Computed values

At the ωB97M-V//ωB97X-D3(BJ) level, gaseous Rh(dmae)2 (name: bis(2-dimethylaminoethoxo)rhodium) shows a Rh 4d share of the orbital emptied by vertical ionization of 74 %, a Rh 5s share of the orbital emptied by vertical ionization of 11 %, a O 2p share of the orbital emptied by vertical ionization of 8 % and a root-mean-square radius of the orbital emptied by vertical ionization of 1.4 Å.
According to ωB97M-V//ωB97X-D3(BJ), gaseous RhI2 (name: rhodium diiodide) (remark: a ground state's spin is unsure) has a Rh 4d share of the orbital emptied by vertical ionization of 85 %, a I 5p share of the orbital emptied by vertical ionization of 15 % and a root-mean-square radius of the orbital emptied by vertical ionization of 1.4 Å.
At the ωB97M-V//ωB97X-D3(BJ) level, gaseous Rh(SiH3)(CO)4 (name: tetracarbonyl(silyl)rhodium) shows a Rh 4d share of the orbital emptied by vertical ionization of 55 %, a C 2p share of the orbital emptied by vertical ionization of 16 %, a C 2s share of the orbital emptied by vertical ionization of 12 %, a O 2p share of the orbital emptied by vertical ionization of 12 % and a root-mean-square radius of the orbital emptied by vertical ionization of 1.7 Å.
According to ωB97M-V//ωB97X-D3(BJ), gaseous Rh(O2CH)2 (name: bis(formato)rhodium) has a Rh 4d share of the orbital emptied by vertical ionization of 84 %, a O 2p share of the orbital emptied by vertical ionization of 15 % and a root-mean-square radius of the orbital emptied by vertical ionization of 1.2 Å.
According to ωB97M-V//ωB97X-D3(BJ), gaseous RhCp(C2H4) (name: (cyclopentadienyl)(ethylene)rhodium) has a Rh 4d share of the orbital emptied by vertical ionization of 49 %, a C 2p share of the orbital emptied by vertical ionization of 48 % and a root-mean-square radius of the orbital emptied by vertical ionization of 1.8 Å.
According to ωB97M-V//ωB97X-D3(BJ), gaseous RhH(PF3)2 (name: hydridobis(trifluorophosphine)rhodium) has a Rh 4d share of the orbital emptied by vertical ionization of 79 %, a Rh 5s share of the orbital emptied by vertical ionization of 9 %, a P 3p share of the orbital emptied by vertical ionization of 5 % and a root-mean-square radius of the orbital emptied by vertical ionization of 1.3 Å.
According to ωB97M-V//ωB97X-D3(BJ), gaseous Rh(NH2)(OAc)2 (name: bis(acetato)(amido)rhodium) has a Rh 4d share of the orbital emptied by vertical ionization of 74 %, a O 2p share of the orbital emptied by vertical ionization of 10 %, a N 2p share of the orbital emptied by vertical ionization of 7 %, a Rh 5s share of the orbital emptied by vertical ionization of 5 % and a root-mean-square radius of the orbital emptied by vertical ionization of 1.3 Å.
According to ωB97M-V//ωB97X-D3(BJ), gaseous Rh(hfac)(CO)2 (name: dicarbonyl(hexafluoroacetylacetonato)rhodium) has a Rh 4d share of the orbital emptied by vertical ionization of 81 %, a Rh 5s share of the orbital emptied by vertical ionization of 12 % and a root-mean-square radius of the orbital emptied by vertical ionization of 1.2 Å.
According to ωB97M-V//ωB97X-D3(BJ), gaseous Rh(O)H (name: hydridooxorhodium) has a Rh 4d share of the orbital emptied by vertical ionization of 64 %, a O 2p share of the orbital emptied by vertical ionization of 14 %, a H 1s share of the orbital emptied by vertical ionization of 12 %, a Rh 5s share of the orbital emptied by vertical ionization of 8 % and a root-mean-square radius of the orbital emptied by vertical ionization of 1.3 Å.
At the ωB97M-V//ωB97X-D3(BJ) level, gaseous Rh(allyl)(CO) (name: (allyl)(carbonyl)rhodium) shows a Rh 4d share of the orbital emptied by vertical ionization of 85 %, a Rh 5s share of the orbital emptied by vertical ionization of 7 %, a C 2p share of the orbital emptied by vertical ionization of 6 % and a root-mean-square radius of the orbital emptied by vertical ionization of 1.2 Å.
According to ωB97M-V//ωB97X-D3(BJ), gaseous Rh(OMe) (name: methoxorhodium) has a Rh 4d share of the orbital emptied by vertical ionization of 99 % and a root-mean-square radius of the orbital emptied by vertical ionization of 1.0 Å.
According to ωB97M-V//ωB97X-D3(BJ), gaseous RhMe(CO)4 (name: tetracarbonyl(methyl)rhodium) has a Rh 4d share of the orbital emptied by vertical ionization of 57 %, a C 2p share of the orbital emptied by vertical ionization of 16 %, a C 2s share of the orbital emptied by vertical ionization of 12 %, a O 2p share of the orbital emptied by vertical ionization of 11 % and a root-mean-square radius of the orbital emptied by vertical ionization of 1.6 Å.